Crystal & Space group & Case & Theory & Remark & Result & lab value \\
\hline
Sc$_3$AlO$_6$ & R$\bar{3}$, No. 148 & - & r2SCAN, harmonic & - & min ω$_{opt}$(Γ) (r2SCAN, < 0 if imaginary) 175 1/cm; highest zone-centre mode frequency from r²SCAN, neglecting LO–TO splitting 709 1/cm; min. cell-doubling phonon freq. (r2SCAN, imaginary as negative) 120 1/cm; max. imag. phonon freq. (r2SCAN, listed as negative, 0 if none) 0 1/cm; highest phonon frequency calculated with r2SCAN 762 1/cm; mode-averaged phonon frequency ω$_{avg}$ from the r2SCAN meta-GGA 407 1/cm & - \\
HfAl & P4/mmm & (101) surface & r2SCAN & - & electron work function 4.21 eV & - \\
SrZnB$_2$O$_5$ & C2, No. 5 & - & r2SCANh & - & static relative permittivity 7.7 & - \\
AlGeP & P3m1 & - & HSE06, on the structure from r2SCAN, of the electrons alone, at long wavelengths & - & birefringence Δn calculated with HSE06 0.060; HSE06 refractive index 3.073 & - \\
Ta$_4$SiC$_2$ & Cmcm, No. 63 & - & Eliashberg theory (on r2SCAN's linear response, with PBEsol's spin-orbit correction) & - & linear specific heat coefficient γ$_{el}$ (r2SCAN, incl. any SOC correction) 7.00 mJ/(mol K²); r2SCAN superconducting critical temperature from the anisotropic Eliashberg equations with any spin–orbit coupling (SOC) correction applied 0.7 K; electron-phonon coupling strength 0.45; superconducting T$_c$ within the isotropic approximation to Eliashberg theory 0.7 K; r2SCAN London penetration depth λ$_L$ in the clean limit, including any SOC correction 87 nm; superconducting coherence length in the clean limit 518 nm & - \\
ErAu2In & Fm-3m & wavelength: 350, thickness: 10 & PBEsol, from the optical spectrum & - & Drude plasma frequency 6.52 eV & - \\
PaP$_2$ & P4/nmm, No. 129 & - & r2SCAN+rVV10 & - & ρ 8.36 g/cm³; energy relative to competing phases -108 meV atom⁻¹; E$_{coh}$ 5.82 eV per atom; D(E$_F$) 0.54 per eV per atom & - \\
Na$_2$Ni$_3$O$_6$ & C2/m, No. 12 & - & r2SCAN+U & - & shear modulus 65 GPa; Young's modulus of elasticity 165 GPa & - \\
CaMn$_2$O$_4$ & Pbcm, No. 57 & - & r2SCAN & - & ρ 4.68 g/cm³; energy relative to competing phases -43 meV atom⁻¹; E$_{coh}$ 5.34 eV per atom & density = 4.63 g/cm³ (marokite, calculated from X-ray cell) \\
K$_3$SbO$_4$ & P2/c, No. 13 & - & r2SCAN+rVV10 & - & shear modulus 24 GPa; Young's modulus of elasticity 64 GPa & - \\
K2InSb & Cmcm & (001) surface & r2SCAN & perhaps lowered by a distortion & surface formation energy 0.11 J m-2 & - \\
La$_3$TeS$_2$(10$\bar{1}$3) surface & P$\bar{3}$m1, No. 164 & - & r2SCAN+rVV10 & - & surface formation energy 0.92 J m-2 & - \\
LiMg$_2$InTe$_4$ & I$\bar{4}$2m, No. 121 & temperature: 300, mass of: Mg, mass: 112.4 & Boltzmann equation in r2SCAN+rVV10, with Mg's mass set to 112.4 & - & orientation-averaged phonon thermal conductivity at room temperature from the Boltzmann transport equation using r²SCAN and a modified mass for one element 4.69 W/(m K); lattice thermal conductivity along the most conductive direction at room temperature (BTE, r2SCAN, atomic mass of one element changed) 5.10 W/(m K); κ$_{lat}$ along the lowest-conductivity axis (T = 300 K, BTE, r²SCAN, mass of one atomic species changed) 4.48 W/(m K); κ$_{lat}$ anisotropy ratio (max/min) at room temperature from the r2SCAN phonon BTE with mass substitution on a single element 1.14; orientationally averaged lattice thermal conductivity κ$_l$ at room temperature with monoisotopic elements and mass substitution on one species (Peierls–Boltzmann equation, r2SCAN) 4.79 W/(m K); mean relative phonon linewidth at room temperature (BTE, r2SCAN, one element's mass changed) 1.58 % & - \\
defect chalcopyrite ZnGa$_2$Te$_4$ & - & - & r2SCANh & - & total magnetic moment per atom 0.00 Bohr magnetons per atom & - \\
Zr$_3$Ge$_2$(100) surface & P4/mbm, No. 127 & - & r2SCAN & - & surface formation energy 1.92 J m-2 & - \\
GaVO$_4$ & P2/c, No. 13 & - & HSE06 & - & calculated direct band gap 2.82 eV & - \\
Sr$_2$Pt$_3$ & Cmce, No. 64 & - & the Boltzmann equation for a metal (on r2SCAN's electron-phonon coupling, with PBEsol's spin-orbit correction) & - & r2SCAN electron mean free path at room temperature, including any spin-orbit correction 13.8 nm; phonon-limited electrical resistivity at room temperature (r2SCAN, including any spin-orbit correction) 24.01 μΩ-cm; r2SCAN resistivity of a square wire of width 8 nm at room temperature, including any spin-orbit correction 28.4 μΩ-cm; Drude relaxation time at room temperature (r2SCAN, with any spin-orbit correction) 24.3 fs; resistivity anisotropy ρ$_{max}$/ρ$_{min}$ 3.56; e-ph-limited resistivity at room temperature, minimised over current direction 14.43 μΩ-cm & - \\
Bi$_6$MoO$_{12}$(001) surface & P2$_1$, No. 4 & - & r2SCAN & - & surface formation energy 0.30 J m-2 & - \\
SrY$_8$Co$_4$ & I4/m, No. 87 & - & r2SCAN & - & average interband ε$_2$ from 800 to 2500 nm 34.0; mean absorption cross section per unit volume of a small sphere in water at wavelengths from 700 to 1350 nm 5.0 μm² per μm³; mean absorption cross section per unit volume of a small sphere in water at wavelengths from 400 to 700 nm 19.3 μm² per μm³ & - \\
BaSmCuS$_3$ & Cmcm, No. 63 & - & r2SCANh & - & static relative permittivity 14.1 & - \\
Ba$_3$FeTa$_2$O$_9$ & P$\bar{3}$m1, No. 164 & - & r2SCAN & - & formation energy per atom -3.07 eV per atom & - \\
Ruddlesden–Popper Sr$_3$Ti$_2$O$_7$ & I4/mmm, No. 139 & - & r2SCAN+U & - & ρ 5.03 g/cm³; energy relative to competing phases -2 meV atom⁻¹ & - \\
HgAu$_2$GeTe$_3$Se & Cm, No. 8 & - & r2SCAN+rVV10 & - & total magnetic moment per atom 0.00 Bohr magnetons per atom & - \\
ordered MgSe$_{0.2}$S$_{0.8}$ & R$\bar{3}$m, No. 166 & temperature: 900, bands: hse06, carriers: electrons, doping: 19 & strained cells' levels (r2SCAN, without spin-orbit coupling) & - & CBM deformation potential E$_{def}$ 1.2 eV & - \\